Crystal  Space group  System  Theory  Electron mobility calculated with full electron–phonon matrix elements [cm2/V·s]
monoclinic Mg2ZnS3  Cc  carriers: electrons  full matrix elements in PBEsol, on HSE06's bands  270
tetragonal AgZn2AlO4  I-42m  carriers: electrons  full matrix elements in PBEsol, on HSE06's bands  160
tetragonal Ga3AlP4  I-42m  carriers: electrons  full matrix elements in PBEsol, on HSE06's bands  270